Q: What does r2SCAN meta-GGA give for the SrNi2Ge2 (101) surface in I4/mmm (3.8 Å thin film) (remark: doubtful)?
A: The D(E) averaged from about 0.2 eV below to about 0.2 eV above E_F is 0.357 states/eV per atom.

Task: estimate the r2SCAN meta-GGA result for Ru incorporated on the Pd sublattice in PdTe2 in P-3m1 (sublattice concentration 1/9).
Answer: cell parameter a 4.056 Å, unit-cell parameter c 5.234 Å, mean dopant–neighbour distance over the 6 closest atoms 2.635 Å and relative change in volume per atom -0.442 %

Q: What does HSE06 hybrid DFT give for the (010) surface of La8Al2Ge in C2/m (7.8 Å film)?
A: The D(E) averaged from about 0.2 eV below to about 0.2 eV above E_F is 0.862 states/eV per atom.

Task: estimate the HSE06 hybrid DFT result for the La3Pd2CuAl3 (10-10) surface in P-62m (12.5 Å thin film) (remark: doubtful: it includes the strain energy of another functional's geometry).
Answer: surface energy 1.13 J/m2